C5 Hf4 Ta1 (I4/m, tetragonal), C-site Cl (next to 4 Hf and 2 Ta), doped with 20% chlorine by r2SCAN -> density of states N(E) averaged over approximately EF ± 0.4 eV 0.365 states/eV per atom
Co1 Ge3 Ni3 Si1 (Pm, monoclinic) by r2SCAN+rVV10 -> density of states N(E) averaged over approximately EF ± 0.4 eV 0.316 states/eV per atom
Co2B (I4/mcm), C substituting for B, 25% C by MS2 -> density of states N(E) averaged over approximately EF ± 0.4 eV 0.595 states/eV per atom, electron spin polarization in an energy window around EF -43.84 %, net magnetic moment of the simulation cell (spin only) 9.882 μ_B, largest on-site spin moment 1.294 μ_B
Pt3 Ta1 (Pmmn, orthorhombic), Pt-site Zn (site 2 of 2), doped with 16.7% zinc by r2SCAN -> density of states N(E) averaged over approximately EF ± 0.4 eV 0.411 states/eV per atom
Pt2Pd4Si3 (Amm2), Au substituting for Pd (site 1 of 3), 1 in 16 by PBEsol -> density of states N(E) averaged over approximately EF ± 0.4 eV 0.168 states/eV per atom
full-Heusler Co2CrSi, Si-site Sn, 1 out of 8 by PBE -> density of states N(E) averaged over approximately EF ± 0.4 eV 0.636 states/eV per atom, net magnetic moment of the simulation cell (spin only) 32 μ_B, largest on-site spin moment 2.061 μ_B
Re1 S4 V1 (P-6m2, hexagonal), S-site Sb (next to 3 Re), doped with 6.25% antimony by PBE -> density of states N(E) averaged over approximately EF ± 0.4 eV 0.584 states/eV per atom
Si4Sn3Ge (P-43m), neutral Sn interstitial, 32-atom cell by LDA -> density of states N(E) averaged over approximately EF ± 0.4 eV 0.279 states/eV per atom
La6 Pb1 Sn1 (P4/mmm, tetragonal) by PBEsol -> density of states N(E) averaged over approximately EF ± 0.4 eV 1.254 states/eV per atom
TaMoS2Se2 (P3m1) by r2SCAN+rVV10 (remark: doubtful) -> density of states N(E) averaged over approximately EF ± 0.4 eV 0.338 states/eV per atom
C2 Mo1 Ta1 (P-6m2, hexagonal) by PBE -> density of states N(E) averaged over approximately EF ± 0.4 eV 0.508 states/eV per atom
C1 Hf1 N1 Sc1 (R3m, rhombohedral), N-site O, doped with 25% oxygen by PBE -> density of states N(E) averaged over approximately EF ± 0.4 eV 0.118 states/eV per atom
Ge3 Zr5 (P6_3/mcm, hexagonal), Ge-site Ga, doped with 16.7% gallium by PBE -> density of states N(E) averaged over approximately EF ± 0.4 eV 0.559 states/eV per atom
half-Heusler MgPtSb (F-43m), neutral Mg vacancy, 24-atom cell by PBE -> density of states N(E) averaged over approximately EF ± 0.4 eV 0.462 states/eV per atom
Ti2CGa MAX phase (P6_3/mmc, hexagonal) by r2SCAN -> density of states N(E) averaged over approximately EF ± 0.4 eV 0.355 states/eV per atom
CSi2 (P-3m1), As substituting for C, 1 in 8 by PBEsol -> density of states N(E) averaged over approximately EF ± 0.4 eV 0.226 states/eV per atom